Simulation summary

| compound | system | functional | remark | In 1s binding energy shift without final-state effects, relative to the In average in the defect-free film [eV] | In 1s BE shift (initial state only, same atom, defective minus pristine) [eV] |
|---|---|---|---|---|---|
| amorphous InGaZnO4 of low density (5.53 g/cm³) | In atom (bonded to 5 O; 3.40 Å from the defect) at an O vacancy holding one H (charge +1; as H on metal; the missing O was bonded to 3 In and 1 Ga; nearest metals Ga at 1.9 Å, In at 2.3 Å, In at 2.4 Å, In at 2.5 Å and In at 3.0 Å) | DFT-r2SCAN | not checked against measurements; a learned potential made the glass; without the cell's charged background, about 0.2 eV higher per unit of positive charge; with the core hole its sign may differ | -0.16 | 0.05 |